Computed values

## Sc3RuIr2Ge3 [Amm2]
r2SCAN results
nearest neighbours (Ru–Ge): 2.48 Å
nearest neighbours (Ir–Ge): 2.52 Å
nearest neighbours (Sc–Ge): 2.76 Å

## Cl8Cs3MnNa3 [R-3m]
HSE06 results
sizes of the largest moments within atomic spheres (Mn): 4.54 μB